Calculated properties

At the PBE+D3(BJ) level, cuprite-type Ag2O(111) surface (film thickness 10.9 Å) shows an ionization potential of 4.95 eV. According to DFT-PBE, Ni2CoFe2 (#44) has a volume of 11.2 Å³/atom. At the MACE-MPA-0+D3(BJ) (machine-learned potential) level, a substitutional Hf impurity at the Zr site in Zr2SrBaO6 (#121) (1 in every 8 substituted) shows a substitution energy of -0.76 eV. According to DFT-HSE06, SnHfS4 (#10) has a theoretical band gap of 0.86 eV. According to vdW-DF-cx, rutile CrO2(100) surface (#136) (film thickness 6.7 Å) has a magnetic moment of 0.67 μB/atom. At the DFT-PBEsol level, TlNi2S2(101) surface (#139) (film thickness 10.7 Å) shows a mean distance to the nearest neighbour of 2.320 Å, a distance between the film's outermost nuclei of 9.821 Å and a shortest distance between two atoms of 2.083 Å. At the DFT-PBEsol level, Hg3Cd2ZnS3Te3(010) surface (#8) (film thickness 6.5 Å) shows an electron affinity of 4.36 eV. According to DFT-PBEsol, a slab cut parallel to the (11-20) plane of BeSiP2 (≈11-Å-thick layer with the outermost P substituted by As, indices in the ordered crystal's lattice basis) has an ionization potential of 5.19 eV.